{"formula": "reaction Rh(CH2CHCHCH2)(Cp)* → Rh(CH2CHCHCH2)* + (Cp)* on Rh(211) precovered with 11.2 H per nm²", "case": "supercell area of 1.78 nm²", "xc": "r²SCAN+rVV10//rev-vdW-DF2", "remark": "the same calculation in rev-vdW-DF2 missed its lab check on clean surfaces' barriers; the slab's lower magnetic state isn't used", "activation barrier from the adsorbed reactant [eV]": 0.28, "energy of the transition state relative to the gas-phase reactant [eV]": -3.18}
{"formula": "CH3C(CH)NC(CH2)NC(CH2)CH2* dissociating to CH3C(C)NC(CH2)NC(CH2)CH2* + H* on Al/Cu-terminated η2-CuAl(001) (b < c < a)", "xc": "optB88-vdW//rev-vdW-DF2", "remark": "the same calculation in rev-vdW-DF2 missed its lab check", "activation barrier from the adsorbed reactant [eV]": 1.46}
{"formula": "α-quartz SiO2", "sg": "P3221", "case": "Ge on Si's site next to S on O's site, charge +1, spin 1/2, about C1 symmetry, nucleus: S with 1 Si at 2.18 Å and 1 Ge at 2.25 Å, part of the defect and with the most spin", "xc": "PBEsol on HSE06 geometries", "quadrupole coupling eQVzz/h of ³³S [MHz]": -21.6, "net spin on the atom (in its Voronoi cell) [electrons]": 0.695}
{"formula": "amorphous InZnO_x (In/Zn = 2/1)", "case": "O atom (bonded to 4 Zn; 3.02 Å from the defect) at interstitial H (charge -1; as a hydroxyl; nearest metals Zn at 2.3 Å, Zn at 2.4 Å, Zn at 2.7 Å, In at 2.7 Å and In at 3.0 Å)", "xc": "DFT (r2SCAN)", "remark": "such values missed their lab check; a learned potential made the glass; it may ionize in a larger cell; metals trap two of the electrons, and in HSE06 such forms are almost never as stable as charge +1", "quadrupole coupling C_Q of ¹⁷O [MHz]": 2.17, "field-gradient asymmetry η": 0.84}
{"formula": "gaseous As(NMe2)3", "case": "name: tris(dimethylamino)arsine", "xc": "binary-encounter-Bethe (BEB) theory on Hartree-Fock orbitals with an ωB97M-V threshold", "remark": "not checked against measurements", "total electron-impact ionization cross section at 8 eV [Å²]": 0.0645}
{"formula": "wurtzite ZnO with Zr replacing Zn at the 180° domain wall on (21-30)", "case": "stepped IDB* (a kink each 2½ cells), propagating through movement of those kinks, net defect charge +2, one defect in each 89 Å² of wall", "xc": "PBEsol on r²SCAN+rVV10 geometries", "remark": "not checked against measurements; uncorrected for its images' field, which can attract the wall", "barrier for the wall to step through the defect (easier direction) [eV]": 0.090, "barrier for the wall to step through the defect (harder direction) [eV]": 0.091, "highest overall climb for the wall to pass the defect (easier direction) [eV]": 0.741, "highest overall climb for the wall to pass the defect (harder direction) [eV]": 0.742}
{"formula": "N substituting for O near the a-Al2O3/a-InGaZnO4 interface", "case": "2.6 Å into the amorphous Al2O3 from interface 2, at a site bonded to 2 Al, Fermi level at the VBM of amorphous InGaZnO4, against N2 molecules and O2 molecules", "xc": "hybrid DFT (HSE06)", "remark": "one site in one model; its depth differs with its charge; not checked against measurements", "formation energy (charge +1) [eV]": 3.27}
{"formula": "the aqueous cleavage of the Ge-N bond of GeF3-NHGe(OH)3 (a cluster model of the oxidised surface of a nitride of Ge) by OH⁻", "case": "3 further explicit waters, etchant at 1 mol/L, associative path", "xc": "PBE0-D3(BJ)/SMD//B3LYP-D4", "remark": "this method missed its lab check; in ωB97M-V/SMD it lies below a neighboring minimum, so is no barrier from that side", "Gibbs energy of the second transition state relative to the separated reactants (2 H transfers, 25 °C) [kJ/mol]": -46.6, "Gibbs energy of the third transition state relative to the separated reactants (Ge-O forms, 25 °C) [kJ/mol]": -71.2}
{"formula": "oxidation of the Si–Ge bond in the SiGe cluster model SiH(GeH3)2-GeH3 by H2SO5 in aqueous solution", "case": "concerted oxidation pathway, 3 extra explicit waters, 1 mol L⁻¹ pre-associated etchant", "xc": "ωB97M-V/C-PCM//B3LYP-D4", "remark": "this method missed its lab check; another saddle is lower in this method; ωB97M-V's barriers for Ge and SiGe are far above those from measured etch rates", "Gibbs energy barrier at 25 °C (largest rise from the reactants or any minimum reached first) [kJ/mol]": 163.6, "log10 of the Eyring rate per bond in s⁻¹ (25 °C, 1 mol/L of preassociated etchant)": -15.9}
{"formula": "amorphous indium gallium zinc oxide with an atomic ratio of In:Ga:Zn = 3:1:1", "case": "Zn atom (bonded to 4 O at 1.95 to 2.00 Å), pristine structure from quench run 6", "xc": "r²SCAN with semicore states", "remark": "such values missed their lab check; a learned potential made the glass", "quadrupole coupling C_Q of ⁶⁷Zn [MHz]": -17.2}
{"formula": "amorphous indium gallium zinc oxide with an atomic ratio of In:Ga:Zn = 2:1:3", "case": "O atom (bonded to 1 Ga and 3 Zn; 3.13 Å from the defect) at an O vacancy (charge 0; the missing O was bonded to 1 In and 2 Zn; nearest metals Zn at 1.2 Å, In at 1.8 Å, Zn at 2.5 Å, Zn at 3.3 Å and Zn at 3.3 Å)", "xc": "HSE06 on r²SCAN geometries", "remark": "such values missed their lab check; a learned potential made the glass", "quadrupole coupling C_Q of ¹⁷O [MHz]": -2.61}
{"formula": "4H-SiC", "sg": "P63mc", "case": "O at an interstitial site next to a C interstitial, M_tot = 0 μ_B at q = 0, M_tot = 1 μ_B at q = -1, metastable state at q = 0", "xc": "DD-r²SCAN + one-dimensional multiphonon theory with HSE06 coupling", "remark": "other routes probably dominate; such values missed their lab check badly, and real capture can be far faster", "direct multiphonon capture cross-section at 300 K (hole capture at charge -1) [cm²]": 2.3e-20}
{"formula": "hydroxylated anatase TiO2(001) slab with 4.7 terminally bound OH per nm² of surface", "case": "O atom (in CH3O3S; bonded to S) of the adsorbed product of the step OH* + MeSO3H → O3SMe* + H2O, adsorbate coverage of 0.78 per nm²", "xc": "r²SCAN ΔSCF on r²SCAN+rVV10 geometries", "remark": "not checked against measurements; the real surface's full reconstruction is left out; the product may have lower forms", "core-level O 1s binding-energy shift (relative to O bonded to S in gaseous MeSO3H) [eV]": -0.97, "initial-state part of the O 1s shift (relative to O bonded to S in gaseous MeSO3H) [eV]": 0.43, "final-state (screening) part of the O 1s shift (relative to O bonded to S in gaseous MeSO3H) [eV]": -1.40}
{"formula": "clean m-HfO2(-111)", "case": "surface Hf atom (bonded to 6 O, and to O of the adsorbate; 1.3 Å below the adsorbate-free surface's top heavy atom; one of 2 alike) beside intact adsorbed Si(OEt)4, adsorbate coverage of 0.76 per nm²", "xc": "r²SCAN ΔSCF on r²SCAN+rVV10 geometries", "remark": "its lab check passed, but had no case like this; its calibration, in a metal, may not carry over; less sure for a transition metal in a compound", "core-level Hf 4f7/2 binding energy (from the vacuum level of the adsorbate-free surface, calibrated to one measured line) [eV]": 21.78}
{"formula": "ordered Hf0.5Zr0.5O2", "sg": "Pc", "case": "substitutional Mg impurity at the Hf site next to a substitutional C impurity at the O site, polar orthorhombic phase, Hf and Zr in alternate (001) planes, charge -1, spin 1/2, on the O site with 2 Hf and 1 Zr at a mean 2.11 Å, about C1 symmetry, nucleus: Zr with 6 O at 2.06 to 2.44 Å and 1 C at 2.31 Å, 2.31 Å from the atom with the most spin", "xc": "hybrid DFT (HSE06)", "net f spin on the atom (in its PAW sphere) [electrons]": 0.001}
{"formula": "sinoite (Si2N2O)", "case": "substitutional Bi impurity at the Si site, overall spin moment 1 μB when the defect charge is 0, 0 μB when it is -1", "xc": "DD-r²SCAN", "remark": "such values missed their lab check", "relaxation energy (charge 0, from the geometry of charge -1) [eV]": 1.14, "Huang Rhys factor (charge 0, from the geometry of charge -1)": 54, "effective phonon energy (charge 0, along the 0/-1 configuration coordinate) [meV]": 17, "relaxation energy (charge -1, from the geometry of charge 0) [eV]": 1.21, "Huang Rhys factor (charge -1, from the geometry of charge 0)": 43, "effective phonon energy (charge -1, along the 0/-1 configuration coordinate) [meV]": 23}
{"formula": "relaxed Si0.5Ge0.5(001) capped with SiO2", "case": "Ge dangling bond (backed by two Si and one Ge) (charge -1; 0.7 Å into the Si0.5Ge0.5 from the interface; nearest its centre are Ge at 0.0 Å, Si at 2.5 Å and Si at 2.5 Å) in a stack", "xc": "PBEsol on HSE06 geometries", "remark": "atoms' shifts narrowly missed their lab check; one small model of the interface; the alloy is an ordered stand-in", "initial-state O 1s binding-energy shift caused by the defect (one atom 3.4 Å from the defect's centre, the higher in value of 2 sorts there) [eV]": -0.52, "initial-state O 1s binding-energy shift caused by the defect (one atom 3.5 Å from the defect's centre, the lower in value of 2 sorts there) [eV]": -0.61, "initial-state O 1s binding-energy shift caused by the defect (one atom 3.5 Å from the defect's centre, the higher in value of 2 sorts there) [eV]": -0.31, "initial-state Si 2p binding-energy shift caused by the defect (one atom 3.7 Å from the defect's centre) [eV]": -0.31, "initial-state Ge 2p binding-energy shift caused by the defect (one atom 3.8 Å from the defect's centre) [eV]": -0.34, "initial-state Si 2p binding-energy shift caused by the defect (one atom 3.8 Å from the defect's centre) [eV]": -0.36}
{"formula": "gaseous SiH3(OH)", "case": "name: silanol", "xc": "binary-encounter-Bethe (BEB) theory on Hartree-Fock orbitals with an ωB97M-V threshold", "remark": "this method missed its lab check", "peak total electron-impact ionization cross section [Å²]": 5.76}
{"formula": "zinc-blende GaP", "sg": "F-43m", "case": "Ir on Ga's site, net spin 0 μB at charge 0 and 1 μB at charge -1, in a metastable form at charge -1", "xc": "hybrid DFT (HSE06)", "remark": "the spin is unsure; such energies were too low in their lab check", "vertical emission energy if radiative (electron capture at charge 0) [eV]": 0.85, "vertical photoionization energy (electron release from charge -1) [eV]": 1.17, "vertical emission energy if radiative (hole capture at charge -1) [eV]": 1.09, "vertical photoionization energy (hole release from charge 0) [eV]": 1.41}
{"formula": "adsorbed H2 on Ir(100)", "xc": "RPBE//rev-vdW-DF2", "remark": "the same calculation in rev-vdW-DF2 missed its lab check; some starts fell apart, so it may be short-lived", "adsorption energy (negative if bound) [eV]": 0.03}
{"formula": "O vacancy in the near-interface region of amorphous Al2O3 on a single MoS2 layer", "case": "2.6 Å deep in the a-Al2O3 layer measured from interface 2, bonded to 3 Al", "xc": "r²SCAN+rVV10", "remark": "one site in one model; shallow levels aren't counted; a nearby site is lower; a lower state of another sort isn't counted; a lower structure may be missing", "stable charge with the Fermi level at the VBM of monolayer MoS2 [e]": 2, "stable charge with the Fermi level at the CBM of monolayer MoS2 [e]": 1}
{"formula": "rhombohedral Bi2Te3", "sg": "R-3m", "case": "interstitial Ta", "xc": "DD-RSH-CAM", "remark": "a lower state may be missing; a further charge may be stable; this method missed its lab check", "lowest stable charge [e]": 0.00}
{"formula": "adsorbed SiH3N(CH3)2 on the mixed Ru/Si-terminated (110) surface of CsCl-type RuSi with a precoverage of 12.3 F atoms per nm²", "case": "supercell area of 0.97 nm²", "xc": "rev-vdW-DF2", "remark": "the surface itself rearranges; the layer rearranges into a lower form than its reference; an adsorbed state may be short-lived; it may split as it lands; the layer has a lower arrangement that the search missed; may include a further rebuilding of the surface", "net Bader charge on the adsorbate [e]": 0.45, "work function change on adsorption [eV]": -1.11, "highest harmonic wavenumber of the adsorbate [cm-1]": 3088}
{"formula": "the gas-phase dissociative ionization e⁻ + V(NtBu)I3 → VI3⁺ + NtBu + 2 e⁻", "xc": "r²SCAN-D4//ωB97X-D3(BJ)", "remark": "not checked against measurements; the double hybrid and the other functionals disagree", "thermochemical threshold energy at 0 K [eV]": 12.35}
{"formula": "Al in place of one Ta atom 0.9 Å below the N-terminated ε-TaN(10-11) surface", "xc": "rev-vdW-DF2", "height of Al above the clean surface's top atoms [Å]": -1.00, "displacement of Al from the lattice site [Å]": 0.16, "distance from Al to the nearest N [Å]": 1.91, "distance from Al to the nearest Ta [Å]": 2.77, "Bader charge of Al [e]": 2.14, "largest displacement of a host atom [Å]": 0.16}
{"formula": "tetragonal PbTiO3", "case": "substitutional Er impurity at the Ti site, using elemental reference phases for the atomic chemical potentials", "xc": "rev-vdW-DF2 with HSE06 band edges", "remark": "the guest's 4f shell is frozen; not checked against measurements", "formation energy with Fermi level in mid gap [eV]": 0.43, "most stable charge with Fermi level in mid gap [e]": -1}
{"formula": "cubic InP", "sg": "F-43m", "case": "substitutional Sn on the In site at the In-core 90° Shockley partial, Burgers vector 1/6⟨112⟩, line along ⟨110⟩, glide plane (111), core structure: glide set, with the double-period reconstruction, one defect per 16.7 Å of line", "xc": "DFT (r2SCAN)", "remark": "this method missed its lab check in Si; includes the potential of a charged line, which depends on the cell", "binding energy to the dislocation (positive if they attract, Fermi level 0.54 eV above the valence band) [eV]": 0.83, "binding energy to the dislocation (positive if they attract, Fermi level 1.03 eV above the valence band) [eV]": 0.83}
{"formula": "rock-salt MgO with 2 Li for Mg and 2 F for O in 16 formula units", "case": "lowest arrangement found, stress-free, space group Fmmm, pseudocubic axes a ≤ b ≤ c", "xc": "DFT (LDA)", "remark": "the same calculation in PBEsol on the r2SCAN+rVV10 structure missed its lab check", "optical permittivity along a": 2.98, "optical permittivity along b": 2.98, "optical permittivity along c": 2.98}
{"formula": "a free-standing (01-12) film of 8 cation layers cut from α (corundum, R-3c) Al2O3", "case": "indexed on a 4.8 × 4.8 × 13.0 Å cell, 2×2 cell, bare, doped with 1 La for Al per 97 Å² cell, dopants in the outermost cation layer", "xc": "r²SCAN+rVV10", "remark": "this method missed its lab check", "segregation energy from the film's middle (negative if favorable) [eV per La]": -4.894}
{"formula": "single Mo atom adsorbed on the Al(111) surface at a biaxial tensile strain of 1.5%", "xc": "transition-state theory on PBEsol with r²SCAN+rVV10's prefactor", "remark": "not checked against measurements; functionals disagree on its spin", "rate per path of hopping in the easiest direction (25 °C) [s⁻¹]": 22000, "rate per path of hopping in the easiest direction (100 °C) [s⁻¹]": 980000, "rate per path of hopping in the easiest direction (250 °C) [s⁻¹]": 7.4e+07, "rate per path of hopping in the easiest direction (400 °C) [s⁻¹]": 8.2e+08}
{"formula": "adlayer of Al(CH3) on the Al-terminated (110) surface of D0₂₃-type ZrAl3", "case": "supercell area of 1.47 nm²", "xc": "rev-vdW-DF2", "remark": "not checked against measurements; lies above a mixture of thinner and denser layers in rev-vdW-DF2", "mean formation energy per adsorbate (2.7 per nm², against Al(s), CH4(g) and H2(g)) [eV]": 0.16}
{"formula": "ZB GaAs", "case": "Ga vacancy next to a substitutional O impurity at the As site, overall spin moment 2 μB when the defect charge is 0, 1 μB when it is -1", "xc": "DD-r²SCAN + one-dimensional multiphonon theory with HSE06 coupling", "remark": "the carrier changes its orbital on the way; from an extrapolated curve; near or past the s-wave limit, so it only shows fast capture; such values missed their lab check badly, and real capture can be far faster", "direct multiphonon capture cross-section at 300 K (hole capture at charge -1) [cm²]": 3.1e-13}